| Crystal | Space group | Method | Reflectance (450 nm) [%] | Reflectance (550 nm) [%] | Reflectance (633 nm) [%] | Reflectance (650 nm) [%] |
|---|---|---|---|---|---|---|
| Sn4Sb3 | R-3m | r²SCAN+rVV10 | 85 | 84 | 82 | 82 |
| tetragonal Ca6MgAl | I4/mmm | r2SCAN | 49 | 59 | 72 | 73 |
| orthorhombic Ca3LaPd2 | Pmc2_1 | r2SCAN | 38 | 52 | 64 | 65 |
| monoclinic Ba2PtGa | P2_1/m | r2SCAN | 39 | 52 | 52 | 51 |
| orthorhombic Cu3InS4 | Pmn2_1 | r2SCAN | 15 | 10 | 4 | 4 |
| Ni6ZnB2 | Immm | r2SCAN | 56 | 61 | 61 | 62 |
| monoclinic Pd3Au2Zn2 | C2/m | r2SCAN | 53 | 56 | 57 | 57 |
| hexagonal Ba2Ag3Sn6 | P-62m | r2SCAN | 61 | 58 | 62 | 62 |
| CaScP | I4/mmm | r2SCAN | 35 | 23 | 24 | 24 |
| monoclinic CaAgZn | C2/m | r2SCAN | 72 | 73 | 70 | 69 |
| monoclinic Ca3Pd3Al8 | C2/m | r2SCAN | 53 | 60 | 61 | 61 |
| triclinic Mg4ZnIn5 | P-1 | r2SCAN | 88 | 87 | 86 | 86 |
| cubic Mg3SnN | Pm-3m | r2SCAN | 32 | 27 | 20 | 22 |
| CrCuGa2 | P4/mmm | r2SCAN | 58 | 58 | 54 | 53 |
| PrNiSi2 | Cmcm | r2SCAN | 46 | 48 | 50 | 50 |
| orthorhombic BaSrNi2As4 | Amm2 | r2SCAN | 37 | 44 | 48 | 49 |